Relaxed structures from a DFT study of a Si dangling bond (backed by two N and one O) near the interface of Si4O5N2 on Si(001)

They can include metastable forms and reference structures, such as a clean host or a free molecule. Learned potentials proposed many of the starting structures, and made any amorphous part.

A reaction's end (H6N22O54Si154, charge +1, net moment 1 μB), relaxed in r2SCAN:
236
Lattice="11.5491 0 0 0 11.5491 0 -0.5436 -0.5228 28.8671" pbc="T T T"
O 10.895 7.289 0.16
O 0.39 11.35 0.295
O 3.3 11.325 0.323
Si 10.297 11.418 0.506
Si 9.286 3.841 0.575
O 5.161 6.026 0.587
Si 4.94 11.256 0.64
Si 2.188 3.556 0.663
Si 4.57 7.532 0.657
Si 5.187 3.284 0.832
Si 9.456 7.442 1.012
Si 2.27 7.583 1.018
Si 1.84 11.35 1.12
Si 9.553 1.787 1.814
O 5.554 8.074 1.837
Si 5.47 5.237 2.039
Si 1.786 5.523 2.026
Si 9.542 9.578 1.961
Si 5.481 1.46 2.142
Si 1.831 1.823 2.236
Si 9.37 5.51 2.235
Si 5.529 9.662 2.294
Si 1.812 9.421 2.377
Si 7.579 1.719 3.269
Si 11.347 1.858 3.414
Si 7.383 5.602 3.424
Si 11.398 5.557 3.431
Si 7.611 9.651 3.396
Si 3.645 5.559 3.506
Si 11.332 9.45 3.512
Si 3.69 1.723 3.635
Si 3.681 9.564 3.742
Si 7.493 3.647 4.74
Si 7.494 7.608 4.708
Si 7.579 -0.067 4.823
Si 11.35 7.497 4.815
Si 11.357 11.444 4.782
Si 3.695 3.686 4.917
Si 11.373 3.701 4.862
Si 3.694 7.511 4.875
Si 3.637 11.445 5.054
Si 9.403 7.53 6.139
Si 9.474 -0.108 6.196
Si 1.742 3.682 6.238
Si 5.64 3.67 6.218
Si 9.411 3.699 6.167
Si 1.731 7.532 6.188
Si 5.636 7.554 6.186
Si 5.654 11.424 6.224
Si 1.662 11.433 6.255
Si 9.417 5.628 7.543
Si 1.706 9.473 7.536
Si 9.442 9.476 7.512
Si 1.72 1.78 7.614
Si 5.624 1.765 7.595
Si 9.453 1.791 7.574
Si 1.742 5.627 7.579
Si 5.647 5.625 7.553
Si 5.616 9.48 7.553
Si 3.679 1.752 8.921
Si 7.535 1.759 8.946
Si 3.698 5.633 8.915
Si 11.353 5.631 8.927
Si 3.647 9.495 8.87
Si 7.537 9.488 8.912
Si 11.356 9.484 8.906
Si 11.362 1.78 8.963
Si 7.532 5.63 8.951
Si -0.175 -0.162 10.314
Si 3.662 -0.169 10.283
Si 7.525 -0.161 10.321
Si -0.175 3.698 10.297
Si 3.687 3.678 10.259
Si 7.522 3.682 10.278
Si -0.173 7.586 10.275
Si 3.662 7.596 10.253
Si 7.532 7.582 10.282
Si 9.436 3.648 11.621
Si 1.775 3.659 11.633
Si 5.599 3.686 11.631
Si 9.464 7.606 11.631
Si 5.584 7.66 11.611
Si 1.767 -0.17 11.684
Si 5.567 -0.16 11.663
Si 9.456 -0.155 11.685
Si 1.751 7.559 11.654
Si 9.48 5.617 12.85
Si 5.538 5.697 12.851
Si 5.567 1.759 13.017
Si 1.759 5.586 12.96
Si 1.755 1.757 13.054
Si 9.448 1.762 13.056
Si 1.81 9.463 13.076
Si 5.62 9.523 13.112
Si 9.451 9.493 13.078
Si 7.513 5.777 14.053
Si -0.208 5.436 14.248
Si 3.695 5.669 14.312
Si -0.173 1.712 14.432
Si 7.486 1.727 14.382
Si 3.68 1.812 14.438
Si -0.145 9.423 14.394
Si 3.718 9.463 14.527
Si 7.559 9.624 14.521
Si 7.332 3.858 15.294
Si -0.114 7.367 15.519
Si 7.518 7.551 15.611
Si -0.165 -0.231 15.8
Si 3.749 -0.1 15.821
Si -0.252 3.608 15.834
Si 3.614 3.803 15.754
Si 3.722 7.476 15.871
Si 7.635 -0.012 16.057
Si 9.08 3.848 16.744
Si 5.624 4.436 16.808
Si 9.496 7.081 16.752
Si 5.751 6.788 16.948
Si 1.682 6.873 16.935
Si 1.761 0.175 17.028
H 1.744 1.674 17.06
Si 1.708 4.367 17.073
Si 5.599 -0.04 17.31
N 9.312 5.423 17.407
Si 9.705 -0.029 17.459
O 8.319 2.763 17.796
O 5.391 10.108 18.216
O 1.368 7.826 18.251
N 5.669 1.34 18.442
O 6.053 3.957 18.361
N 9.8 7.627 18.404
O 9.528 10.236 18.45
O 10.26 1.122 18.53
Si 6.914 2.601 18.614
O 1.987 3.72 18.571
O 6.232 6.955 18.553
Si 9.77 6 18.918
Si 1.863 -0.061 19.361
Si 9.449 8.943 19.401
O -0.366 5.437 19.463
Si 4.443 9.93 19.545
N 3.579 -0.115 19.623
O 3.433 8.657 19.558
Si 1.825 8.372 19.693
Si 4.555 1.312 19.8
Si 7.231 7.073 19.796
Si 10.889 1.311 20.029
N 1.065 1.48 19.962
Si 1.94 3.031 20.041
N 7.839 8.674 19.975
O 7.41 2.333 20.127
N 8.553 5.92 20.116
N 1.207 9.984 20.067
N 3.501 2.516 20.582
O 1.385 7.103 20.705
O 7.573 -0.301 20.774
Si 0.491 5.702 20.822
O 10.396 9.013 20.766
O 5.436 9.665 20.805
O 10.616 -0.017 20.906
O 10.168 2.489 20.896
O 1.34 4.288 21.002
Si 7.037 9.749 21.025
Si 7.055 1.179 21.231
Si -0.081 10.192 21.189
N 5.38 1.137 21.357
Si 9.08 5.569 21.7
H 7.051 6.494 21.734
N 10.756 5.888 22.028
H 2.914 0.506 22.094
Si 3.889 1.598 22.084
O 8.63 4.12 22.2
Si 9.273 2.628 22.26
O 8.017 1.616 22.457
O 7.808 6.568 22.461
O 7.377 9.259 22.56
O 0.541 10.37 22.683
O 5.584 7.51 23.352
Si 7.156 7.895 23.369
O 10.182 2.458 23.57
O 3.951 2.046 23.651
Si 10.951 6.184 23.725
H 1.135 4.649 23.79
O 10.79 7.761 24.08
Si 1.005 10.901 24.173
N 0.823 5.454 24.32
O 9.547 5.587 24.33
O 3.196 8.118 24.346
O 2.512 -0.063 24.375
H 7.081 4.312 24.373
O 0.049 0.564 24.631
Si 4.666 7.536 24.705
Si 3.577 1.046 24.924
N 7.819 7.751 24.906
Si 10.484 1.676 24.954
N 0.861 9.504 25.146
N 7.076 4.954 25.151
O 4.586 6.037 25.347
Si 8.351 6.073 25.319
O 4.906 0.273 25.428
Si 10.893 8.774 25.36
O 9.761 9.918 25.427
O 9.198 0.931 25.598
Si 2.174 8.519 25.564
N 5.367 8.626 25.831
O 10.99 2.803 25.98
Si 1.334 5.551 25.977
N 7.26 10.562 26.024
O 3.017 1.959 26.134
Si 7.045 8.848 26.053
Si 5.704 5.145 26.161
O 1.788 7.082 26.207
Si 8.888 11.029 26.25
O 2.467 4.476 26.39
Si 5.919 -0.069 26.667
O 10.866 7.921 26.724
O 2.947 9.386 26.672
N 5.081 3.679 26.793
N 8.867 6.151 26.922
Si 3.387 3.29 27.023
N -0.01 5.259 27.012
Si 4.442 9.111 27.193
O 6.484 1.311 27.3
Si -0.404 3.618 27.364
O 6.284 6.054 27.384
Si 10.451 6.515 27.431
O 7.472 8.376 27.545
O 9.219 11.018 27.835
Si 6.069 2.763 27.936
Si 7.621 6.785 27.948
N 5.097 10.544 27.891
O 0.719 2.833 28.201
O 4.372 7.883 28.218
O 9.877 3.602 28.326
O 7.424 3.464 28.471
H 1.204 7.3 28.529
N 3.181 2.991 28.733

A reaction's end (H6N22O54Si154, charge +1, net moment 1 μB), relaxed in r2SCAN:
236
Lattice="11.5491 0 0 0 11.5491 0 -0.5436 -0.5228 28.8671" pbc="T T T"
O 10.903 7.298 0.157
O 0.393 11.349 0.291
O 3.302 11.319 0.318
Si 10.299 11.415 0.504
Si 9.298 3.845 0.574
O 5.168 6.032 0.58
Si 4.941 11.265 0.647
Si 2.195 3.56 0.659
Si 4.568 7.535 0.651
Si 5.197 3.292 0.835
Si 9.464 7.445 1.013
Si 2.27 7.584 1.021
Si 1.842 11.35 1.119
Si 9.558 1.788 1.811
O 5.567 8.087 1.812
Si 5.477 5.247 2.036
Si 1.789 5.522 2.026
Si 9.546 9.58 1.965
Si 5.483 1.468 2.145
Si 1.835 1.825 2.231
Si 9.375 5.513 2.235
Si 5.534 9.667 2.294
Si 1.814 9.423 2.38
Si 7.585 1.721 3.269
Si 11.351 1.858 3.412
Si 7.388 5.606 3.425
Si 11.401 5.557 3.434
Si 7.614 9.653 3.399
Si 3.65 5.561 3.504
Si 11.335 9.451 3.516
Si 3.69 1.725 3.636
Si 3.685 9.562 3.741
Si 7.495 3.649 4.741
Si 7.497 7.61 4.713
Si 7.582 -0.065 4.826
Si 11.353 7.496 4.818
Si 11.36 11.446 4.785
Si 3.698 3.688 4.918
Si 11.376 3.7 4.863
Si 3.696 7.511 4.878
Si 3.64 11.445 5.054
Si 9.406 7.53 6.144
Si 9.477 -0.107 6.199
Si 1.744 3.682 6.24
Si 5.642 3.671 6.221
Si 9.413 3.699 6.169
Si 1.733 7.532 6.192
Si 5.638 7.554 6.19
Si 5.656 11.425 6.226
Si 1.665 11.433 6.257
Si 9.419 5.627 7.548
Si 1.707 9.473 7.54
Si 9.444 9.477 7.516
Si 1.723 1.78 7.617
Si 5.625 1.765 7.599
Si 9.454 1.792 7.577
Si 1.744 5.626 7.584
Si 5.649 5.625 7.557
Si 5.617 9.48 7.557
Si 3.68 1.752 8.926
Si 7.536 1.758 8.949
Si 3.698 5.631 8.92
Si 11.354 5.63 8.934
Si 3.648 9.495 8.875
Si 7.538 9.488 8.915
Si 11.357 9.484 8.91
Si 11.364 1.779 8.966
Si 7.533 5.628 8.956
Si -0.175 -0.162 10.319
Si 3.661 -0.169 10.288
Si 7.525 -0.161 10.326
Si -0.174 3.695 10.305
Si 3.687 3.676 10.266
Si 7.523 3.68 10.283
Si -0.174 7.585 10.28
Si 3.662 7.595 10.258
Si 7.533 7.581 10.286
Si 9.436 3.645 11.629
Si 1.776 3.656 11.642
Si 5.6 3.684 11.637
Si 9.463 7.605 11.637
Si 5.584 7.659 11.616
Si 1.766 -0.171 11.691
Si 5.566 -0.162 11.668
Si 9.455 -0.156 11.691
Si 1.75 7.558 11.659
Si 9.477 5.616 12.856
Si 5.539 5.695 12.856
Si 5.566 1.755 13.024
Si 1.757 5.585 12.966
Si 1.755 1.753 13.066
Si 9.444 1.759 13.065
Si 1.808 9.462 13.083
Si 5.619 9.521 13.118
Si 9.449 9.492 13.085
Si 7.512 5.777 14.062
Si -0.211 5.435 14.254
Si 3.695 5.668 14.314
Si -0.176 1.71 14.443
Si 7.48 1.723 14.393
Si -0.147 9.42 14.402
Si 3.682 1.805 14.45
Si 3.717 9.457 14.534
Si 7.557 9.62 14.528
Si 7.323 3.856 15.299
Si -0.117 7.363 15.528
Si 7.521 7.55 15.62
Si -0.17 -0.234 15.81
Si 3.75 -0.111 15.835
Si -0.263 3.609 15.842
Si 3.61 3.804 15.755
Si 3.731 7.47 15.876
Si 7.628 -0.019 16.07
Si 9.066 3.85 16.755
Si 5.616 4.446 16.811
Si 9.495 7.079 16.769
Si 1.687 6.872 16.933
Si 1.759 0.173 17.034
Si 5.761 6.797 16.973
H 1.746 1.672 17.062
Si 1.702 4.366 17.073
Si 5.595 -0.053 17.337
N 9.29 5.424 17.413
Si 9.697 -0.036 17.47
O 8.302 2.764 17.805
O 1.387 7.837 18.243
O 5.391 10.106 18.27
O 6.028 3.954 18.363
N 9.801 7.623 18.416
O 10.247 1.121 18.535
N 5.657 1.336 18.457
O 9.52 10.232 18.461
Si 6.896 2.608 18.622
O 1.981 3.71 18.566
O 6.23 6.973 18.565
Si 9.718 5.997 18.938
Si 1.85 -0.063 19.367
Si 9.429 8.932 19.408
O 11.14 5.424 19.466
O 3.422 8.646 19.625
Si 4.429 9.923 19.586
N 3.566 -0.124 19.653
Si 1.804 8.364 19.701
Si 4.543 1.309 19.811
Si 7.152 7.068 19.893
Si 10.872 1.317 20.035
N 1.05 1.477 19.967
Si 1.926 3.029 20.038
N 7.824 8.678 19.99
O 7.383 2.353 20.14
N 8.498 5.919 20.122
N 1.188 9.981 20.064
N 3.488 2.516 20.585
O 1.359 7.091 20.699
O 7.545 -0.282 20.767
Si 0.453 5.686 20.821
O 10.378 9.014 20.777
O 10.598 -0.012 20.912
O 10.149 2.496 20.897
O 5.419 9.637 20.867
O 1.33 4.284 20.994
Si 7.043 9.761 21.024
Si 7.038 1.199 21.242
Si -0.101 10.194 21.184
N 5.363 1.137 21.374
Si 9.027 5.615 21.715
N 10.747 5.862 22.031
H 2.891 0.521 22.108
Si 3.872 1.609 22.089
O 8.618 4.142 22.228
Si 9.257 2.657 22.262
O 8.006 1.63 22.464
O 8.074 6.67 22.54
H 5.133 7.935 22.511
O 7.361 9.302 22.584
O 0.538 10.379 22.676
O 5.592 7.56 23.29
Si 7.362 7.868 23.294
O 10.175 2.452 23.566
O 3.937 2.055 23.659
H 1.234 4.727 23.744
Si 10.957 6.165 23.715
O 10.76 7.751 24.062
Si 0.999 10.905 24.163
N 0.862 5.481 24.308
O 3.219 8.106 24.327
O 2.51 -0.067 24.381
H 7.143 4.268 24.374
O 9.637 5.533 24.443
O 0.047 0.561 24.641
Si 4.661 7.536 24.77
Si 3.571 1.049 24.926
Si 10.478 1.677 24.949
N 7.763 7.719 24.914
N 0.857 9.49 25.118
N 7.122 4.91 25.154
O 4.661 6.012 25.28
Si 8.382 6.046 25.324
Si 10.888 8.758 25.339
O 4.904 0.275 25.428
O 9.75 9.897 25.422
O 9.198 0.921 25.596
Si 2.169 8.523 25.55
N 5.361 8.637 25.833
O 10.982 2.798 25.983
Si 1.349 5.554 25.968
N 7.257 10.557 26.019
O 3.016 1.96 26.142
Si 7.046 8.846 26.052
Si 5.752 5.109 26.151
O 1.832 7.083 26.207
Si 8.889 11.02 26.246
O 2.497 4.491 26.382
O 2.95 9.409 26.636
Si 5.921 -0.067 26.664
O 10.888 7.91 26.708
N 5.095 3.667 26.788
N 8.869 6.163 26.935
Si 3.396 3.293 27.024
N 0.007 5.261 27.006
Si 4.428 9.129 27.2
O 6.493 1.305 27.302
Si -0.394 3.621 27.358
O 6.289 6.054 27.362
Si 10.461 6.514 27.428
O 7.454 8.377 27.548
O 9.22 11.003 27.831
Si 6.081 2.756 27.941
N 5.095 10.55 27.891
Si 7.622 6.788 27.952
O 0.737 2.838 28.188
O 4.346 7.881 28.197
O 9.898 3.617 28.337
O 7.44 3.461 28.46
H 1.21 7.303 28.53
N 3.193 2.999 28.733

A reaction's end (H6N22O54Si154, charge +1, net moment 1 μB), relaxed in r2SCAN:
236
Lattice="11.5491 0 0 0 11.5491 0 -0.5436 -0.5228 28.8671" pbc="T T T"
O 10.913 7.293 0.163
O 3.306 11.327 0.34
O 0.395 11.35 0.314
Si 10.299 11.421 0.494
Si 2.196 3.555 0.646
Si 9.297 3.845 0.561
O 5.152 6.022 0.596
Si 4.578 7.535 0.649
Si 4.952 11.257 0.619
Si 5.196 3.28 0.816
Si 9.467 7.446 0.996
Si 2.276 7.585 1.007
Si 1.846 11.352 1.124
Si 9.559 1.792 1.813
O 5.559 8.074 1.838
Si 5.473 5.232 2.037
Si 1.794 5.525 2.025
Si 9.547 9.578 1.96
Si 5.491 1.46 2.139
Si 1.835 1.832 2.241
Si 9.379 5.517 2.227
Si 5.535 9.661 2.292
Si 1.816 9.413 2.382
Si 7.586 1.72 3.266
Si 11.35 1.86 3.412
Si 7.392 5.6 3.416
Si 11.402 5.555 3.424
Si 7.617 9.653 3.394
Si 3.649 5.552 3.504
Si 11.333 9.458 3.51
Si 3.699 1.721 3.628
Si 3.684 9.562 3.74
Si 7.497 3.649 4.739
Si 7.498 7.607 4.705
Si 7.584 -0.067 4.824
Si 11.356 7.497 4.811
Si 11.361 11.446 4.788
Si 3.698 3.683 4.92
Si 11.376 3.704 4.864
Si 3.699 7.505 4.876
Si 3.643 11.441 5.056
Si 9.406 7.533 6.134
Si 9.475 -0.105 6.197
Si 1.744 3.681 6.237
Si 5.644 3.669 6.217
Si 9.414 3.699 6.165
Si 1.735 7.534 6.185
Si 5.641 7.554 6.184
Si 5.659 11.426 6.224
Si 1.666 -0.114 6.255
Si 9.42 5.63 7.539
Si 1.712 9.473 7.537
Si 9.445 9.477 7.51
Si 1.724 1.781 7.616
Si 5.624 1.767 7.597
Si 9.455 1.794 7.574
Si 1.744 5.627 7.577
Si 5.645 5.625 7.552
Si 5.617 9.48 7.553
Si 3.679 1.753 8.924
Si 7.536 1.759 8.944
Si 3.697 5.635 8.915
Si 7.533 5.632 8.946
Si 11.353 5.634 8.924
Si 3.651 9.496 8.872
Si 7.538 9.49 8.909
Si 11.356 9.486 8.902
Si 11.363 1.78 8.96
Si -0.172 -0.161 10.31
Si 3.661 -0.167 10.285
Si 7.525 -0.159 10.318
Si -0.173 3.698 10.292
Si 3.682 3.68 10.26
Si 7.521 3.685 10.273
Si -0.172 7.587 10.27
Si 3.661 7.596 10.253
Si 7.531 7.582 10.277
Si 9.437 3.646 11.615
Si 1.77 3.662 11.637
Si 5.597 3.688 11.628
Si 9.463 7.609 11.626
Si 5.584 7.662 11.61
Si 1.763 -0.17 11.688
Si 5.567 -0.159 11.663
Si 9.457 -0.154 11.679
Si 1.748 7.563 11.655
Si 9.481 5.616 12.838
Si 5.534 5.697 12.847
Si 5.563 1.762 13.015
Si 1.756 5.591 12.96
Si 1.747 1.757 13.057
Si 9.445 1.761 13.051
Si 1.805 9.464 13.08
Si 5.616 9.525 13.11
Si 9.45 9.496 13.072
Si 7.516 5.777 14.043
Si -0.214 5.44 14.25
Si 3.692 5.677 14.313
Si -0.184 1.709 14.442
Si 7.483 1.726 14.382
Si 3.673 1.814 14.439
Si -0.153 9.422 14.401
Si 3.714 9.463 14.53
Si 7.557 9.627 14.515
Si 7.327 3.86 15.284
Si -0.124 7.365 15.527
Si 7.529 7.551 15.589
Si 3.611 3.809 15.747
Si -0.182 -0.236 15.81
Si 3.735 -0.098 15.82
Si -0.262 3.615 15.833
Si 3.733 7.478 15.876
Si 7.621 -0.013 16.058
Si 9.066 3.858 16.752
Si 5.624 4.447 16.803
Si 9.486 7.084 16.779
Si 1.682 6.884 16.935
Si 1.747 0.174 17.032
H 1.726 1.673 17.036
Si 5.78 6.802 16.952
Si 1.704 4.373 17.072
Si 5.58 -0.041 17.319
N 9.287 5.428 17.411
Si 9.684 -0.04 17.483
O 8.302 2.758 17.777
O 1.364 7.849 18.231
O 5.362 10.109 18.21
O 6.044 3.954 18.346
N 5.651 1.344 18.434
N 9.771 7.633 18.415
O 10.244 1.119 18.533
O 6.284 6.974 18.506
O 9.471 10.232 18.46
Si 6.902 2.598 18.613
O 1.983 3.706 18.552
Si 9.699 6.004 18.951
Si 1.845 -0.056 19.371
Si 9.384 8.934 19.426
O 11.132 5.44 19.456
N 3.561 -0.106 19.617
O 3.413 8.664 19.56
Si 4.427 9.935 19.556
Si 1.804 8.373 19.692
Si 4.54 1.318 19.801
Si 7.134 7.059 19.89
Si 10.867 1.322 20.041
N 1.045 1.485 19.954
Si 1.923 3.036 20.035
N 7.796 8.661 20.016
O 7.407 2.317 20.114
N 8.481 5.919 20.124
N 1.184 9.989 20.06
N 3.485 2.523 20.576
O 1.353 7.099 20.679
O 7.558 -0.305 20.805
Si 0.442 5.698 20.818
O 10.369 9.023 20.765
O 5.41 9.7 20.816
O 10.6 -0.007 20.911
O 10.146 2.504 20.892
H 6.137 6.83 20.936
O 1.323 4.292 20.974
Si 7.015 9.742 21.073
Si 7.051 1.181 21.241
Si -0.107 10.193 21.186
N 5.37 1.156 21.351
Si 9.01 5.643 21.733
N 10.746 5.868 22.029
H 2.901 0.523 22.093
Si 3.881 1.613 22.081
O 8.62 4.154 22.227
Si 9.255 2.672 22.263
O 8.003 1.647 22.46
O 8.096 6.694 22.56
O 7.319 9.272 22.608
O 0.535 10.373 22.675
Si 7.229 7.818 23.32
O 5.64 7.432 23.369
O 10.184 2.452 23.558
O 3.95 2.05 23.652
H 1.252 4.726 23.739
Si 10.958 6.163 23.717
O 10.798 7.748 24.071
Si 1.008 10.893 24.165
H 7.071 4.383 24.336
N 0.86 5.465 24.309
O 3.225 8.098 24.339
O 2.517 -0.069 24.372
O 9.647 5.535 24.462
O 0.058 0.56 24.632
Si 4.705 7.518 24.686
Si 3.581 1.04 24.916
Si 10.489 1.675 24.937
N 7.834 7.75 24.924
N 0.877 9.489 25.131
N 7.107 4.953 25.169
Si 8.383 6.087 25.317
Si 10.904 8.759 25.341
O 4.915 0.274 25.425
O 4.596 6.033 25.375
O 9.788 9.92 25.43
Si 2.195 8.507 25.546
O 9.208 0.932 25.598
N 5.378 8.624 25.823
O 11.002 2.792 25.976
Si 1.348 5.554 25.963
Si 7.06 8.835 26.036
N 7.274 10.557 26.027
O 3.029 1.95 26.138
Si 5.73 5.15 26.163
O 1.81 7.081 26.22
Si 8.902 11.024 26.235
O 2.474 4.473 26.398
Si 5.935 -0.076 26.652
O 10.877 7.92 26.721
O 2.955 9.383 26.663
N 5.095 3.676 26.792
N 8.867 6.155 26.945
Si 3.402 3.289 27.006
N 0.005 5.261 27.011
Si 4.453 9.106 27.171
O 6.495 1.301 27.304
Si -0.397 3.622 27.344
O 6.288 6.036 27.419
Si 10.456 6.515 27.422
O 7.452 8.385 27.556
O 9.231 11.022 27.832
Si 6.08 2.757 27.918
Si 7.622 6.797 27.943
N 5.099 10.544 27.884
O 0.717 2.832 28.201
O 4.378 7.897 28.226
O 9.89 3.598 28.323
O 7.427 3.454 28.481
H 1.207 7.31 28.523
N 3.19 2.985 28.729

A reaction's end (H6N22O54Si154, charge +1, net moment 1 μB), relaxed in r2SCAN:
236
Lattice="11.5491 0 0 0 11.5491 0 -0.5436 -0.5228 28.8671" pbc="T T T"
O 10.909 7.288 0.161
O 3.306 11.324 0.316
O 0.397 11.351 0.295
Si 10.303 11.417 0.499
Si 9.298 3.843 0.569
O 5.161 6.024 0.588
Si 4.579 7.533 0.648
Si 4.948 11.251 0.622
Si 2.2 3.557 0.655
Si 5.201 3.283 0.826
Si 9.464 7.446 1.001
Si 2.277 7.587 1.008
Si 1.848 11.351 1.114
Si 9.561 1.788 1.809
O 5.553 8.072 1.838
Si 5.474 5.236 2.036
Si 1.793 5.526 2.018
Si 9.55 9.579 1.957
Si 5.486 1.455 2.133
Si 1.838 1.825 2.23
Si 9.375 5.515 2.228
Si 5.532 9.663 2.285
Si 1.819 9.421 2.372
Si 7.583 1.72 3.261
Si 11.353 1.859 3.408
Si 7.388 5.605 3.418
Si 11.402 5.56 3.424
Si 7.615 9.653 3.387
Si 3.648 5.561 3.502
Si 11.338 9.454 3.508
Si 3.696 1.723 3.629
Si 3.685 9.567 3.737
Si 7.493 3.649 4.733
Si 7.495 7.611 4.703
Si 7.58 -0.066 4.817
Si 11.353 7.499 4.809
Si 11.36 11.447 4.779
Si 3.695 3.686 4.913
Si 11.376 3.704 4.856
Si 3.695 7.514 4.871
Si 3.637 11.448 5.051
Si 9.404 7.534 6.133
Si 9.475 -0.105 6.19
Si 1.741 3.684 6.235
Si 5.64 3.673 6.213
Si 9.411 3.702 6.16
Si 1.731 7.536 6.184
Si 5.636 7.558 6.182
Si 5.654 11.428 6.22
Si 1.662 -0.111 6.254
Si 5.645 5.629 7.548
Si 9.414 5.631 7.537
Si 1.702 9.477 7.535
Si 5.613 9.483 7.549
Si 9.44 9.48 7.508
Si 1.716 1.784 7.616
Si 5.621 1.769 7.592
Si 9.449 1.795 7.567
Si 1.739 5.63 7.576
Si 3.676 1.758 8.921
Si 7.532 1.763 8.941
Si 3.694 5.636 8.912
Si 7.529 5.634 8.946
Si 11.348 5.636 8.924
Si 3.644 9.5 8.868
Si 7.533 9.493 8.907
Si 11.35 9.489 8.905
Si 11.353 1.785 8.963
Si 3.655 7.6 10.25
Si -0.186 -0.158 10.314
Si 3.655 -0.165 10.282
Si 7.519 -0.156 10.318
Si -0.188 3.705 10.298
Si 3.681 3.684 10.259
Si 7.517 3.687 10.274
Si -0.183 7.59 10.273
Si 7.527 7.586 10.278
Si 1.764 3.66 11.629
Si 5.596 3.691 11.629
Si 9.422 3.658 11.628
Si 1.742 7.565 11.649
Si 9.453 7.612 11.632
Si 5.578 7.667 11.606
Si 1.757 -0.162 11.681
Si 5.562 -0.154 11.661
Si 9.444 -0.15 11.689
Si 5.534 5.705 12.847
Si 9.461 5.63 12.861
Si 5.559 1.765 13.016
Si 1.737 5.589 12.952
Si 1.742 1.762 13.057
Si 9.437 1.77 13.058
Si 1.792 9.47 13.069
Si 5.614 9.528 13.109
Si 9.437 9.496 13.084
Si 7.494 5.796 14.075
Si -0.223 5.438 14.252
Si 3.681 5.657 14.291
Si -0.187 1.712 14.438
Si 7.474 1.733 14.384
Si 3.67 1.815 14.436
Si -0.157 9.43 14.397
Si 3.704 9.485 14.511
Si 7.543 9.638 14.533
Si 7.327 3.865 15.297
Si -0.131 7.372 15.518
Si 7.525 7.575 15.652
Si -0.183 -0.231 15.809
Si 3.734 -0.092 15.825
Si -0.267 3.61 15.838
Si 3.6 3.808 15.752
Si 3.674 7.485 15.822
Si 7.624 0.001 16.066
Si 9.069 3.855 16.754
Si 5.616 4.428 16.811
Si 9.501 7.083 16.786
Si 5.692 6.789 16.866
Si 1.662 6.867 16.933
Si 1.745 0.176 17.031
H 1.728 1.675 17.059
Si 1.694 4.363 17.076
Si 5.586 -0.028 17.311
N 9.291 5.428 17.419
Si 9.688 -0.036 17.476
O 8.303 2.769 17.798
O 1.387 7.843 18.236
O 5.376 10.114 18.213
N 5.652 1.354 18.439
O 6.044 3.974 18.368
N 9.808 7.621 18.429
O 10.243 1.117 18.539
O 9.495 10.225 18.457
Si 6.902 2.609 18.624
O 1.988 3.714 18.566
O 5.995 6.997 18.702
Si 9.738 5.991 18.944
H 5.136 7.136 19.148
Si 1.85 -0.059 19.365
Si 9.438 8.935 19.42
O 11.159 5.424 19.466
N 3.566 -0.109 19.622
O 3.458 8.63 19.553
Si 4.436 9.95 19.551
Si 1.825 8.362 19.695
Si 4.546 1.32 19.806
Si 10.875 1.313 20.041
N 1.053 1.479 19.959
Si 1.931 3.029 20.041
N 7.826 8.665 20.002
O 7.396 2.337 20.131
N 8.517 5.89 20.127
Si 7.229 7.059 20.066
N 1.217 9.974 20.07
N 3.494 2.52 20.581
O 1.385 7.084 20.682
O 7.563 -0.296 20.779
Si 0.465 5.688 20.83
O 10.398 9.013 20.771
O 5.429 9.674 20.8
O 10.619 -0.026 20.902
O 10.151 2.488 20.9
O 1.336 4.282 20.992
Si 7.03 9.757 21.066
Si 7.051 1.186 21.244
Si -0.076 10.187 21.197
N 5.372 1.139 21.356
Si 9.037 5.621 21.76
N 10.76 5.874 22.031
H 2.903 0.518 22.093
Si 3.884 1.605 22.09
O 8.625 4.138 22.229
Si 9.264 2.654 22.274
O 8.01 1.631 22.464
O 8.038 6.705 22.466
O 7.337 9.275 22.589
O 0.557 10.375 22.681
O 5.628 7.45 23.34
Si 7.216 7.823 23.313
O 10.191 2.448 23.566
O 3.955 2.05 23.654
Si 10.969 6.17 23.727
H 1.17 4.645 23.785
O 10.815 7.75 24.078
Si 1.02 10.897 24.178
H 7.087 4.347 24.345
N 0.858 5.452 24.311
O 3.225 8.099 24.327
O 2.528 -0.064 24.372
O 9.612 5.551 24.397
O 0.066 0.563 24.634
Si 4.704 7.518 24.679
Si 3.59 1.043 24.927
N 7.834 7.744 24.899
Si 10.495 1.673 24.953
N 0.883 9.493 25.136
N 7.105 4.949 25.155
Si 8.377 6.081 25.314
O 4.925 0.275 25.422
O 4.604 6.028 25.35
Si 10.913 8.764 25.354
O 9.789 9.917 25.426
Si 2.202 8.507 25.544
O 9.213 0.926 25.598
N 5.382 8.619 25.812
O 11.001 2.8 25.979
Si 1.352 5.548 25.97
Si 7.063 8.835 26.025
N 7.276 10.556 26.014
O 3.03 1.953 26.139
Si 5.728 5.142 26.156
O 1.809 7.078 26.202
Si 8.902 11.02 26.242
O 2.482 4.471 26.392
Si 5.939 -0.078 26.657
O 10.885 7.919 26.725
O 2.968 9.379 26.654
N 5.099 3.673 26.789
N 8.877 6.154 26.929
Si 3.405 3.289 27.019
N 0.008 5.259 27.011
Si 4.463 9.1 27.172
O 6.498 1.301 27.301
Si -0.391 3.62 27.358
O 6.296 6.04 27.395
Si 10.463 6.513 27.427
O 7.469 8.379 27.534
O 9.227 11.014 27.832
Si 6.084 2.756 27.927
Si 7.63 6.792 27.938
N 5.108 10.537 27.88
O 0.73 2.83 28.197
O 4.388 7.883 28.213
O 9.895 3.604 28.33
O 7.438 3.455 28.468
H 1.21 7.308 28.522
N 3.195 2.99 28.732
